Calculated properties

## CaScNH2 in P-6m2
LDA results
remark: doubtful: it includes the strain energy of another functional's geometry
E_f: -0.6 eV/atom

## GaScAl2O6 in R3, #146, -0.8% biaxial strain in the (11-20) plane
MACE-MPA-0 (machine-learned potential) results
mean atomic volume: 10 Å3/atom

## LaSc2FeO6 in R32, #155
SevenNet-0 (machine-learned potential) results
lowest ω_opt(Γ) (< 0 if imaginary): -196.4 cm-1

## ordered Sr0.5Ca0.5F2 in R-3m, #166, +3% biaxial strain in the (0001) plane
PBEsol results
mean atomic volume: 15 Å3/atom